Computed values

## Sr2Ag2F7 (space group No. 12)
DFT-r2SCAN results
principal EFG component V_zz at the Ag site: 8.20 ×10²¹ V/m²
asymmetry parameter η of the Ag EFG tensor: 0.05
principal EFG component V_zz at the Sr site: 4.90 ×10²¹ V/m²
asymmetry parameter η of the Sr EFG tensor: 0.60
Sr NQCC (absolute value): 36.2 MHz
highest ν_NQR(Sr): 5.85 MHz

## La6PtAs2Se3 (space group C2/m)
r2SCAN+rVV10 results
principal EFG component V_zz at the As site: 1.41 ×10²¹ V/m²
asymmetry parameter η of the As EFG tensor: 0.33
As NQCC (absolute value): 10.6 MHz
highest ν_NQR(As): 5.41 MHz